First-principles data

Ga2PAs, (110) surface slab, around 10 angstroms thick, outermost arsenic swapped out for antimony | DFT-r2SCAN | ionization potential 4.86 eV
Zn6S5Se(100) surface in C2, #5, 17.2 Å thick film | DFT-r2SCAN | ionization potential 6.19 eV
RbCl2(100) surface in I4/mmm, #139, 4.5 Å thick film | DFT (LDA) | ionization potential 6.43 eV
ScAgF4(010) surface in P21/c, #14, 7.8 Å thick film | DFT-HSE06 | ionization potential 7.74 eV
MgCd3STe3(11-20) surface in P3m1, #156, 6.7 Å thick film | N12-SX | ionization potential 5.78 eV
BaCa2P2(10-11) surface in P-3m1, #164, 3.6 Å thick film | optB88-vdW | ionization potential 3.23 eV
SrIn2N2 in P63/mmc, (11-20) surface, 7.0 Å film | DFT-HSE06 | ionization potential 3.58 eV
GaAl2P3(10-10) surface in P31m, #157, 11.6 Å thick film | optB88-vdW | ionization potential 5.97 eV